Computed values

Crystal & Case & Method & off-center displacement of Be [Å] \\
\hline
diamond (carbon) & substitutional beryllium atom, charge +1, 3 unpaired electrons & r²SCAN & 0.02 \\